Calculated properties

When Ir on the Hf site (Ir(Hf)) in monoclinic HfO2 (net spin moment: 0 μB for charge -1, 1 μB for charge -2) is calculated with r²SCAN (remark: a lower electronic state was found; one charge is never the lowest (negative U); one vibration describes it poorly; from an extrapolated curve; such values missed their lab check), the dimensionless Huang–Rhys coupling constant S for the defect relaxing in charge state -2 from its charge -1 geometry is 89. When a Cu interstitial (Cu(i)) in α-quartz SiO2 (net spin moment: 0 μB for charge +1, 1 μB for charge 0) is calculated with HISS (remark: one charge is never the lowest (negative U); one vibration describes it poorly; such values missed their lab check), the dimensionless Huang–Rhys coupling constant S for the defect relaxing in charge state +1 from its charge 0 geometry is 140, the energy of the effective phonon mode at charge +1, 1D configuration coordinate for the +1/0 transition is 20 meV, the energy of the effective phonon mode at charge 0, 1D configuration coordinate for the +1/0 transition is 18 meV and the photoluminescence linewidth at 0 K for recombination of a valence-band hole with the defect in charge state 0 is 0.65 eV. When Rh on the Si site (Rh(Si)) in β-Si3N4 (M_tot = 1 μ_B at q = -2, M_tot = 0 μ_B at q = -3, metastable state at q = -2) is calculated with DD-r²SCAN (remark: one charge is never the lowest (negative U); the spin is unsure; a lower electronic state was found; one vibration describes it poorly; such values missed their lab check), the dimensionless Huang–Rhys coupling constant S for the defect relaxing in charge state -2 from its charge -3 geometry is 53, the energy of the effective phonon mode at charge -2, 1D configuration coordinate for the -2/-3 transition is 33 meV, the dimensionless Huang–Rhys coupling constant S for the defect relaxing in charge state -3 from its charge -2 geometry is 27 and the energy of the effective phonon mode at charge -3, 1D configuration coordinate for the -2/-3 transition is 41 meV. We ran HSE on Se on the O site (Se(O)) in InGaZnO4 [P2/m, no. 10] (no cation disorder, O site with first shell of 2 Ga + 2 Zn at mean distance 2.03 Å, net spin moment 0 μB in charge state +2 and 1 μB in charge state +1) (remark: one charge is never the lowest (negative U); one vibration describes it poorly; such values missed their lab check) and found that its dimensionless Huang–Rhys coupling constant S for the defect relaxing in charge state +2 from its charge +1 geometry is 50, its energy of the effective phonon mode at charge +2, 1D configuration coordinate for the +2/+1 transition is 32 meV and its energy of the effective phonon mode at charge +1, 1D configuration coordinate for the +2/+1 transition is 20 meV.